Simulation summary

AlBr3 adsorbed on Al-terminated γ-TiAl(110); detailed balance with unit sticking on r²SCAN+rVV10//rev-vdW-DF2 (remark: the same calculation in rev-vdW-DF2 missed its lab check on binding energies; the slab's lower magnetic state isn't used); log10 of the desorption rate constant in s⁻¹ (200 °C): -6.2; log10 of the desorption rate constant in s⁻¹ (300 °C): -2.3; log10 of the desorption rate constant in s⁻¹ (400 °C): 0.5
asymmetric 45.0° grain boundary (4 -4 1)/(-1 -14 10) (Σ99) in fcc Cu; LAK + Landauer transport (remark: the same calculation in r2SCAN missed its lab check; a form of nearly equal energy has another resistance); specific resistance: 0.215 fΩ m²; mean electron reflection probability: 20.0 %; Landauer conductance per area: 0.9290 ×10¹⁵ S/m²
amorphous form of InGaZnO4, O atom (bonded to 1 In, 1 Ga and 1 Zn; 3.24 Å from the defect) at interstitial H (charge -1; as a hydroxyl; nearest metals Zn at 2.5 Å, Ga at 2.6 Å, Ga at 2.6 Å, Zn at 2.7 Å and In at 3.0 Å); r2SCAN meta-GGA (remark: such values missed their lab check; a learned potential made the glass; it may ionize in a larger cell; metals trap two of the electrons, and in HSE06 such forms are almost never as stable as charge +1; includes a lasting rearrangement of the glass); quadrupole coupling C_Q of ¹⁷O: -3.43 MHz; field-gradient asymmetry η: 0.71
β-trisilicon tetranitride (space group P6_3/m), Ti_Si-V_N, charge -2, spin 1/2, on the N site with 3 Si at a mean 1.74 Å, about Cs symmetry, nucleus: Si with 4 N at 1.67 to 1.76 Å, 3.2 Å from the atom with the most spin, mean of 2 alike; PBEsol on HSE06 geometries (remark: the isotropic part lacks core polarization); isotropic ²⁹Si hyperfine coupling a: -6.63 MHz; axial ²⁹Si hyperfine coupling b (A∥ = a + 2b): -0.45 MHz